Simulation summary

Formula, Case, Method, Remark, Result
amorphous In-Ga-Zn oxide (In:Ga:Zn = 10:1:1), "In atom (bonded to 4 O; to 5 O without the defect; 3.94 Å from the defect) at an O vacancy holding one H (charge -1; as H on metal; the missing O was bonded to 3 In; nearest metals In at 2.1 Å, In at 2.1 Å, In at 3.1 Å, In at 3.6 Å and Ga at 3.7 Å)", DFT (r2SCAN), "such values missed their lab check, which had only other elements; a learned potential made the glass; it may ionize in a larger cell; metals trap two of the electrons, and in HSE06 such forms are almost never as stable as charge +1; includes a lasting rearrangement of the glass", ¹¹⁵In C_Q -167 MHz; EFG asymmetry parameter η 0.85
amorphous In-Ga-Zn oxide (In:Ga:Zn = 5:1:3), "In atom (bonded to 5 O at 2.04 to 2.20 Å), defect-free, quenched sample 4", DFT (r2SCAN), "such values missed their lab check, which had only other elements; a learned potential made the glass", ¹¹⁵In C_Q 414 MHz; EFG asymmetry parameter η 0.48
"InGaZnO4 (amorphous, low density, 4.75 g/cm³)", "In atom (bonded to 5 O; 3.77 Å from the defect) at an O vacancy (charge 0; the missing O was bonded to 2 In and 1 Ga; nearest metals In at 1.7 Å, Ga at 1.7 Å, In at 1.8 Å, Zn at 3.4 Å and In at 3.8 Å)", DFT (r2SCAN), "such values missed their lab check, which had only other elements; a learned potential made the glass", ¹¹⁵In C_Q -43 MHz; EFG asymmetry parameter η 0.45
amorphous In-Ga-O with In:Ga = 1:1, "In atom (bonded to 6 O; 3.98 Å from the defect) at an O vacancy holding two H (charge 0; as two H on metals; the missing O was bonded to 1 In and 2 Ga; nearest metals Ga at 1.9 Å, Ga at 2.0 Å, In at 2.2 Å, In at 3.5 Å and Ga at 3.7 Å)", LAK on r2SCAN geometries, "such values missed their lab check, which had only other elements; a learned potential made the glass", ¹¹⁵In C_Q -219 MHz
a-InGaZnO (In:Ga:Zn = 2:2:1), "In atom (bonded to 6 O at 2.05 to 2.55 Å), quenched, defect-free, sample ID 3", LAK on r2SCAN geometries, "such values missed their lab check, which had only other elements; a learned potential made the glass", ¹¹⁵In C_Q -251 MHz
a-InGaZnO (In:Ga:Zn = 2:1:1), "In atom (bonded to 5 O; 3.82 Å from the defect) at an O vacancy holding one H (charge +1; as H on metal; the missing O was bonded to 3 In and 1 Zn; nearest metals Zn at 1.9 Å, In at 2.2 Å, In at 2.4 Å, In at 2.6 Å and In at 3.5 Å)", HSE06 on r2SCAN geometries, "such values missed their lab check, which had only other elements; a learned potential made the glass", ¹¹⁵In C_Q -191 MHz
a-InGaZnO (In:Ga:Zn = 4:2:3), "In atom (bonded to 4 O at 2.03 to 2.12 Å), quenched, defect-free, sample ID 3", r2SCAN with semicore states, "such values missed their lab check, which had only other elements; a learned potential made the glass", ¹¹⁵In C_Q 369 MHz
amorphous In-Ga-Zn oxide (In:Ga:Zn = 4:1:1), "In atom (neighbours O at 2.03, 2.04, 2.22 and 2.60 Å; H at 1.80 Å; nearest metal In at 3.32 Å; 1.8 Å from the defect) at an O vacancy holding one H (charge +1; as H on metal; the missing O was bonded to 4 In; nearest metals In at 2.0 Å, In at 2.1 Å, In at 2.2 Å, In at 2.8 Å and In at 3.7 Å)", HSE06 on r2SCAN geometries, "such values missed their lab check, which had only other elements; a learned potential made the glass", ¹¹⁵In C_Q 308 MHz; EFG asymmetry parameter η 0.53
In2O3 with an amorphous structure, "In atom (bonded to 6 O; 3.26 Å from the defect) at interstitial H (charge -1; as H on metal; nearest metals In at 1.8 Å, In at 2.0 Å, In at 2.5 Å, In at 3.3 Å and In at 3.7 Å)", HSE06 on r2SCAN geometries, "such values missed their lab check, which had only other elements; a learned potential made the glass; usually not the lowest form at this charge", ¹¹⁵In C_Q -247 MHz
amorphous In-Zn-O with In:Zn = 5:1, "In atom (bonded to 5 O; 3.66 Å from the defect) at an O vacancy (charge 0; the missing O was bonded to 4 In; nearest metals In at 1.8 Å, In at 2.0 Å, In at 2.8 Å, In at 2.8 Å and In at 3.7 Å)", DFT (r2SCAN), "such values missed their lab check, which had only other elements; a learned potential made the glass; the structure isn't a minimum in HSE06; it may ionize in a larger cell; includes a lasting rearrangement of the glass", ¹¹⁵In C_Q -150 MHz; EFG asymmetry parameter η 0.86
a-InGaZnO (In:Ga:Zn = 2:1:2), "In atom (with a share of the trapped electrons; neighbours O at 2.13, 2.17, 2.24 and 2.41 Å; nearest metal Zn at 2.53 Å; 2.88 Å from the defect) at interstitial H (charge -1; as a hydroxyl; nearest metals Zn at 2.6 Å, In at 2.7 Å, In at 2.7 Å, Zn at 2.9 Å and In at 2.9 Å)", DFT (r2SCAN), "such values missed their lab check, which had only other elements; a learned potential made the glass; it may ionize in a larger cell; metals trap two of the electrons, and in HSE06 such forms are almost never as stable as charge +1", ¹¹⁵In C_Q -301 MHz; EFG asymmetry parameter η 0.12
amorphous In-Ga-Zn oxide (In:Ga:Zn = 3:1:1), "In atom (bonded to 6 O; 3.91 Å from the defect) at interstitial H (charge -1; as H on metal; nearest metals In at 1.9 Å, In at 2.1 Å, In at 2.9 Å, In at 3.2 Å and In at 3.7 Å)", DFT (r2SCAN), "such values missed their lab check, which had only other elements; a learned potential made the glass; usually not the lowest form at this charge; includes a lasting rearrangement of the glass; the sign means little, as η is near 1", ¹¹⁵In C_Q 136 MHz; EFG asymmetry parameter η 0.95
a-InGaZnO (In:Ga:Zn = 2:3:1), "In atom (with a share of the trapped electrons; neighbours O at 2.14, 2.18, 2.26 and 2.56 Å; nearest metal Ga at 2.63 Å; 1.39 Å from the defect) at an O vacancy (charge 0; the missing O was bonded to 1 In and 2 Ga; nearest metals In at 1.4 Å, Ga at 2.0 Å, Ga at 2.5 Å, Zn at 3.5 Å and Ga at 3.5 Å)", LAK on r2SCAN geometries, "such values missed their lab check, which had only other elements; a learned potential made the glass", ¹¹⁵In C_Q 340 MHz; EFG asymmetry parameter η 0.68
amorphous In-Ga oxide (In:Ga = 3:1), "In atom (bonded to 5 O; 3.69 Å from the defect) at an O vacancy (charge +2; the missing O was bonded to 2 In and 2 Ga; nearest metals In at 2.2 Å, Ga at 2.4 Å, In at 2.5 Å, Ga at 2.6 Å and Ga at 3.4 Å)", LAK on r2SCAN geometries, "such values missed their lab check, which had only other elements; a learned potential made the glass; includes a lasting rearrangement of the glass; the sign means little, as η is near 1", ¹¹⁵In C_Q 182 MHz
amorphous In-Ga-Zn oxide (In:Ga:Zn = 2:1:3), "In atom (bonded to 5 O at 2.10 to 2.20 Å), defect-free, quenched sample 2", DFT (r2SCAN), "such values missed their lab check, which had only other elements; a learned potential made the glass", ¹¹⁵In C_Q 239 MHz; EFG asymmetry parameter η 0.67
amorphous In-Ga-Zn oxide (In:Ga:Zn = 1:1:2), "In atom (neighbours O at 2.09, 2.12, 2.14 and 2.20 Å; H at 1.85 Å; nearest metal Zn at 2.97 Å; 1.85 Å from the defect) at an O vacancy holding one H (charge +1; as H on metal; the missing O was bonded to 1 In, 1 Ga and 2 Zn; nearest metals Zn at 1.6 Å, In at 2.0 Å, Ga at 2.5 Å, Zn at 3.1 Å and Zn at 3.3 Å)", DFT (r2SCAN), "such values missed their lab check, which had only other elements; a learned potential made the glass; includes a lasting rearrangement of the glass", ¹¹⁵In C_Q 147 MHz; EFG asymmetry parameter η 0.58